First-principles data

compound & symmetry & case & functional & remark & result \\
\hline
intermetallic Au$_4$InGa$_2$ & - & thin (10$\bar{1}$1)-oriented layer, ca. 11 Å thick, in the ordered crystal's own setting, outermost Ga sites occupied by Si & GGA-PBEsol & - & density of states within about 0.2 eV of the Fermi energy 0.338 states/eV per atom \\
ordered Cd$_{0.25}$Zn$_{0.75}$Se$_{0.25}$Te$_{0.75}$ & R3m, no. 160 & - & LDA & - & calculated max. energy gap near E$_F$ 0.704 eV; calculated energy gap between occupied and unoccupied states 0.704 eV \\
nickel gallium sulfide (Ni$_2$GaS$_3$) & Cc, no. 9 & (010) surface, thickness t = 5.4 Å & r²SCAN & - & density of states within about 0.2 eV of the Fermi energy 0.930 states/eV per atom \\
Ba2Cu3O5 & Immm & (010) surface, 7.9 Å film & HSE & - & density of states within about 0.2 eV of the Fermi energy 0.267 states/eV per atom \\
BaLa2Zn3 & P4/mmm & (110) surface, 10.7 Å film & optB88-vdW & - & work function φ 1.75 eV \\
intermetallic Nb$_2$RuAl$_3$ & - & thin (10$\bar{1}$0)-oriented layer, ca. 13 Å thick, in the ordered crystal's own setting, outermost Al sites occupied by Ge & HISS+SOC & - & density of states within about 0.2 eV of the Fermi energy 0.442 states/eV per atom \\
HfTi$_2$Fe$_3$IrRh$_2$Ga$_3$ & Cm, no. 8 & - & HSE & - & cell volume per atom 13.5 Å³/atom \\
Hf$_3$PTe$_3$(010) surface & P2$_1$/m, no. 11 & thickness t = 3.8 Å & r²SCAN & - & surface energy σ 0.83 J/m2 \\
intermetallic Ti$_3$In$_2$(10$\bar{1}$1) surface & R$\bar{3}$m, no. 166 & thickness t = 7.8 Å & HISS & - & density of states within about 0.2 eV of the Fermi energy 0.455 states/eV per atom; spin polarization near the Fermi level -22.48 %; largest single-site spin moment (m$_{max}$) 1.487 μB \\
monoclinic AgMnBr3 & C2/m & - & rev-vdW-DF2 & - & largest single-site spin moment (m$_{max}$) 4.361 μB \\
intermetallic Pt$_4$In & I4/m, no. 87 & - & HSE & - & calculated bandgap energy 0.00 eV \\
stibnite Sb2S3 & Pnma & sheet, 2 layers & r²SCAN+D3(BJ) & - & directional harmonic mean hole mass ⟨1/m$_h$*⟩⁻¹ 0.888 m₀ \\
scandium indium nitride (Sc$_4$InN$_3$) & P6$_3$/mmc, no. 194 & neutral nitrogen vacancy (V$_\text{N}$) (site 2 of 2), pure-element reservoirs, 48-atom supercell & HSE & doubtful: it includes the strain energy of another functional's geometry & ΔE$_f$ 4.68 eV \\
potassium indium telluride (KInTe$_2$) & I$\bar{4}$2d, no. 122 & - & r²SCAN & doubtful: the cell is unstable against strain in DFT & elastic constant C$_{11}$ 41.55 GPa; elastic constant C$_{12}$ 17.03 GPa; elastic constant C$_{13}$ 12.70 GPa; elastic constant C$_{33}$ 12.82 GPa; elastic constant C$_{44}$ 7.11 GPa \\
yttrium vanadium oxide (YVO$_4$) & Cmcm, no. 63 & hafnium substitutional on yttrium (Hf$_\text{Y}$), site fraction 1/6 & GGA-PBEsol & doubtful: the moment doesn't fit the electron count, so bands are partly filled on this k-mesh & total spin moment per cell 0.771 μB; largest single-site spin moment (m$_{max}$) 0.138 μB \\
CoCrP2 & Pmc21 & - & PBEsol+DMFT & - & maximum dynamically screened moment of a d shell in the paramagnetic state 0.644 μB; maximum equal-time d-shell moment 2.003 μB \\
ZrTi2H4 & Fd-3m & W substituting for Ti, 1 in 16 & GGA-PBEsol & - & calculated energy gap between occupied and unoccupied states 0.000 eV \\
ordered Cd$_{0.8}$Hg$_{0.2}$S$_{0.6}$Te$_{0.4}$ & Cm, no. 8 & neutral sulfur vacancy (V$_\text{S}$) (site 1 of 3), 30-atom supercell & rev-vdW-DF2 & - & calculated max. energy gap near E$_F$ 0.747 eV; calculated energy gap between occupied and unoccupied states 0.747 eV \\
intermetallic MnFePt$_3$Ni$_3$ & P$\bar{4}$m2, no. 115 & chromium substitutional on manganese (Cr$_\text{Mn}$), site fraction 1/4 & GGA-PBEsol & - & density of states within about 0.4 eV of the Fermi energy 0.852 states/eV per atom; spin polarization near the Fermi level -3.97 %; total spin moment per cell 37.15 μB; largest single-site spin moment (m$_{max}$) 3.618 μB \\
intermetallic SrPd$_4$Bi$_2$ & I4/mcm, no. 140 & neutral bismuth on the palladium site (Bi$_\text{Pd}$), 28-atom supercell & HSE & - & density of states within about 0.4 eV of the Fermi energy 0.398 states/eV per atom \\
FeCr2Se4 & C2/m & - & GGA-PBEsol & - & net magnetization 0.85 μB/atom \\
intermetallic Ti$_3$CuZn$_2$ & P4/mmm, no. 123 & - & r²SCAN+D3(BJ) & - & calculated bandgap energy 0.00 eV \\
strontium silver tantalum sulfide (SrAgTaS$_4$) & P2$_1$/m, no. 11 & - & GAM & - & calculated bandgap energy 2.40 eV \\
lanthanum platinum selenide (La$_6$PtSe$_5$) & C2/m, no. 12 & strontium substitutional on lanthanum (Sr$_\text{La}$) (site 1 of 2), site fraction 1/18 & GGA-PBEsol & - & ΔE$_{sub}$ 0.34 eV \\